Computed values

compound & functional & remark & nearest-neighbour distance to Mo at the saddle point for the most facile hop [Å] & Δz from the clean surface's topmost atom, at the saddle point of the hop with the lowest activation energy [Å] & q_Bader at the saddle point of the easiest hop [e] & absolute value of the Hirshfeld-projected spin moment on the adatom, easiest-hop TS [μB] \\
\hline
isolated V adatom on Mo(110) & r²SCAN+rVV10 & functionals disagree on its spin & 2.42 & 1.93 & 0.42 & 2.42 \\